With rev-vdW-DF2, we obtain for TiZrHf2N4Br4 [Fmm2, #42] (remark: doubtful) a me* of 0.50 m₀. With DFT (r2SCAN), we obtain for K5Cl3Br2 [C2/m, #12] a me* of 0.42 m₀. Calculations on MoWS2Se2 [Cm, #8] with DFT (r2SCAN) (remark: doubtful) yield a me* of 0.59 m₀. Calculations on As2SSeBrCl [Pm, #6] with PBE+D3(BJ) yield a me* of 0.37 m₀. With LDA (VWN), we obtain for Zn3CdCl8 [R-3m] a me* of 0.34 m₀. Calculations on YSc2Al2N5 [C2/m] with DFT (PBE) (remark: doubtful) yield a me* of 0.33 m₀. Calculations on α-PtO2 [P-3m1, #164] with rev-vdW-DF2 yield a me* of 0.88 m₀. With DFT-LDA, we obtain for GeSb2Se4 [R3m, #160] (remark: doubtful: the gap is so narrow that the bands may be inverted) a me* of 0.16 m₀. Calculations on SnPbSSe [R3m, #160] with r2SCAN+rVV10 (remark: doubtful: the gap is so narrow that the bands may be inverted) yield a me* of 0.13 m₀. Calculations on Sr2Cl3I [P-6m2, #187] with DFT-LDA yield a me* of 0.45 m₀. With DFT (PBEsol), we obtain for NaLaZn4P4 (sodium lanthanum zinc phosphide) [P2/m, #10] a me* of 0.27 m₀. With DFT (PBEsol), we obtain for Lu2GeSiO7 [Cm, #8] a me* of 0.43 m₀. With PBE+D3(BJ), we obtain for a 2D form of WMoSe4 (tungsten molybdenum selenide) [Pmma, #51] (3-layer stack) a me* of 0.71 m₀. Calculations on CdZnAl4O8 (cadmium zinc aluminum oxide) [C2/m, #12] with DFT (PBE) yield a me* of 0.30 m₀. Calculations on a 2D form of BiSb3S3Te3 [Cm, #8] (1L) with DFT-LDA yield a me* of 0.13 m₀. Calculations on Pb3GeTeSe3 [Cm, #8] with DFT (PBE) yield a me* of 0.15 m₀. With DFT-LDA, we obtain for InAlMgO4 (indium aluminum magnesium oxide) [R3m, #160] a me* of 0.30 m₀. With DFT (PBE), we obtain for FeAlGaF9 (iron aluminum gallium fluoride) [P3m1, #156] (remark: doubtful) a me* of 6.44 m₀. With PBEsol+D3, we obtain for B6P5N [P31m, #157] a me* of 0.34 m₀. Calculations on a 2D form of GeSb2SeTe3 [R3m, #160] (1L) with r2SCAN+rVV10 (remark: doubtful: the k-points may have missed a band edge, or a crossing of bands) yield a me* of 0.22 m₀. With DFT (PBE), we obtain for Al2B4P5N [Cm, #8] a me* of 0.39 m₀. With PBE+D3(BJ), we obtain for a sheet of WMo2S4Se2 [Cm] (2 layers) (remark: doubtful) a me* of 0.73 m₀. With PBE+D3, we obtain for a sheet of In2SeS [R3m] (1 layer) a me* of 0.22 m₀. With DFT (PBEsol), we obtain for Li3NbTe4 (lithium niobium telluride) [P-43m, #215] a me* of 1.24 m₀.